Calculated properties

Calculations on the (111) surface plane of C [#227] (22.6 Å layer with hydrogen surface passivation) with HSE06@PBE yield a calculated smallest direct gap of 3.181 eV. When bulk C (diamond, Fd-3m) is measured, the smallest direct gap is 7.0 eV (approximate, optical spectrum threshold).
With PBE+D3(BJ), we obtain for I substituting for S (site 3 of 3) in Sn2S3Se [P3m1] (1 in 12) a lattice constant a of 3.740 Å, a lattice constant c of 12.09 Å, a mean distance from the doped site to its 3 nearest neighbours of 3.025 Å and a change in volume per atom of 4.934 %.
Calculations on the (110) surface of Ba2Te3 [I41md] (7.0 Å film) with rSCAN yield an electron affinity of 3.45 eV.
Calculations on HfTi2N3 [#10] with MACE-MPA-0 (machine-learned potential) yield a bulk modulus of 256 GPa.
With r2SCAN meta-GGA, we obtain for Sb substituting for Ge in Sn2GeSiO8 [#65] (1/4 substitution) a calculated widest gap near the Fermi level of 1.760 eV and a calculated gap between filled and empty levels of 0.000 eV.
Calculations on a (001) film of TiAl2 (about 12 Å thick, with Ge for the outermost Al) with DFT-LDA yield a calculated band gap of 0.00 eV.
With DFT (PBE), we obtain for Al8C3Si3 [#8] a mean distance from Si to its 4 nearest neighbours of 2.518 Å.
Calculations on Sn6Ge5Si [#1] with DFT (PBE) yield a density of states within about 0.4 eV of the Fermi level of 0.107 states/eV per atom.
With DFT (PBE), we obtain for the (001) surface plane of MnFe2CoNi2 [#10] (6.1 Å thick layer) a surface energy of 1.87 J/m².
With HSE06 hybrid DFT, we obtain for the (110) surface of tetragonal zircon BiVO4 [I41/amd] (5.2 Å film) a calculated smallest direct gap of 4.654 eV.
Calculations on Sb substituting for Sn (site 3 of 3) in Sn3Ge2SiN8 [#6] (1/9 substitution) with DFT (PBE) yield a lattice constant a of 8.455 Å, a lattice constant b of 3.247 Å, a lattice constant c of 8.487 Å, a mean distance from the doped site to its 4 nearest neighbours of 2.052 Å and a change in volume per atom of 0.889 %.
With r2SCAN meta-GGA, we obtain for the (010) surface plane of marcasite-type RuAs2 [#58] (12.3 Å thick layer) an ionization energy of 5.26 eV.
With DFT (PBEsol), we obtain for the (11-20) surface plane of GaAlNP [#160] (7.1 Å thick layer) (remark: doubtful: it includes the strain energy of another functional's geometry) a surface energy of 0.67 J/m².
With DFT (PBE), we obtain for a film with its surfaces parallel to the (001) planes of Ta2WSi6 (film thickness ca. 13 Å, {0001} surface in the underlying hexagonal setting) a calculated band gap of 0.00 eV.
Calculations on the (010) surface plane of CdHg2Zn3Se6 [#8] (19.0 Å thick layer) with HSE06@PBE yield a calculated band gap of 1.35 eV.
Calculations on the (100) surface plane of orthorhombic Ag2Se (9.0 Å thick layer) with DFT (PBEsol) yield an electron affinity of 4.25 eV.
Calculations on CsYCdTe3 [#63] with rSCAN yield a calculated band gap of 1.93 eV.
With r²SCAN+D3(BJ), we obtain for Ca2CuO3 [Immm] a density of states within about 0.2 eV of the Fermi level of 0.113 states/eV per atom.
Calculations on Hg substituting for In in Sc5In2N7 [#71] (1/4 substitution) with DFT-LDA (remark: doubtful: the moment doesn't fit the electron count, so bands are partly filled on this k-mesh) yield a net spin moment of the cell of 0.548 μB and a largest spin moment on one atom of 0.088 μB.
Calculations on the (100) surface plane of GeSi2C2Sn [#119] (3.5 Å thick layer) with r2SCAN meta-GGA yield an ionization energy of 3.93 eV.
Calculations on the (010) surface plane of TiIrO4 [#65] (12.9 Å thick layer) with DFT (PBEsol) yield a work function of 5.83 eV.
With RPBE, we obtain for the (111) surface of Li3As [Pm-3m] (9.1 Å film) a work function of 3.63 eV.
Calculations on Ga6PNAs4 [Cm] with GFN1-xTB (tight binding) yield a shear modulus (Hill average) of 33.01 GPa, a Young's modulus (Hill average) of 84.25 GPa and a highest zone-centre vibration of the computed cell of 375.4 cm⁻¹.
With r²SCAN+D3(BJ), we obtain for a two-dimensional (2D) nanosheet of TiSnTaS6 [#146] (1L) a density of states within about 0.2 eV of the Fermi level of 0.195 states/eV per atom.
Calculations on Ta2W4CN5 [Cm] with r2SCAN meta-GGA yield a volume of 10.5 Å³ per atom.
With DFT (PBEsol), we obtain for the (010) surface of WMoSi4 [P21/m] (6.8 Å film) a surface energy of 2.46 J/m².
With PBE+D3(BJ), we obtain for a two-dimensional (2D) nanosheet of Zr2N2ClBr [#160] (2 ML) (remark: doubtful) an electron affinity of 4.54 eV.
With DFT (PBEsol), we obtain for a neutral Y vacancy in NaYS2 [R-3m] (28-atom cell) (remark: doubtful: the moment doesn't fit the electron count, so bands are partly filled on this k-mesh) a net spin moment of the cell of 2.567 μB and a largest spin moment on one atom of 0.202 μB.
With HSE06 hybrid DFT, we obtain for F substituting for O (next to 3 Ca and 3 Sr) in Sr2CaO3 [P-3m1] (under -2.4% of biaxial strain in the (0001) plane ({111} on the underlying cubic axes), 1 in 12) (remark: doubtful) a net spin moment of the cell of 0.500 μB and a largest spin moment on one atom of 0.023 μB.
With WC, we obtain for a neutral O vacancy (3-fold site) in Ba2LaNbO6 [C2/m] (30-atom cell) (remark: doubtful: the moment doesn't fit the electron count, so bands are partly filled on this k-mesh) a net spin moment of the cell of 0.548 μB and a largest spin moment on one atom of 0.131 μB.
With r2SCAN meta-GGA, we obtain for Cl substituting for Se (next to 4 Pb and 2 Sn) in PbSn4Se5 [#139] (doped with 10% chlorine) a lattice constant c of 30.54 Å.
With HSE06@PBE, we obtain for a two-dimensional (2D) nanosheet of BiSbS3 [#12] (1L) an electron affinity of 4.63 eV.